MgMn$_{3}$Mo$_{4}$O$_{16}$ in C2/m, #12; r2SCAN+U; computed E$_{g}$: 2.99 eV
Si3As2H6 in I-43m; DD-RSH-CAM with spin-orbit coupling; computed E$_{g}$: 5.10 eV